DFT results

When S substituting for O (site 1 of 5) in Ba2TiSnO6 (Pmm2) (1 in 24) is calculated with HSE06 hybrid DFT, the substitution energy E_sub is 3.81 eV.

When a two-dimensional (2D) nanosheet of Mo2W3S5Se5 (Cm) (layer count 2) is calculated with r²SCAN+D3(BJ), the cleaving energy is 0.47 J m-2.